Task: estimate the HSE06 result for a carbon dopant on an aluminum site in sapphire (Al2O3) (charge +2, spin 1/2, about C1 symmetry, nucleus: Al with 5 O at 1.80 to 1.93 Å, 1.88 Å from the atom with the most spin) (remark: the isotropic part lacks core polarization).
Answer: principal ²⁷Al hyperfine value (smallest in size) -16.9 MHz, principal ²⁷Al hyperfine value (middle in size) -20.0 MHz and principal ²⁷Al hyperfine value (largest in size) -20.3 MHz